Q: What does MACE-MPA-0 (machine-learned potential) give for Sc3AlGaN5 (Imm2) (+2.25% biaxial strain in the (010) plane)?
A: The atomic volume is 10.9 Å³/atom.